First-principles data

formula  symmetry  theory  static dielectric constant ε0
AgAuK2S2  #12  r2SCAN+D3(BJ)  9.6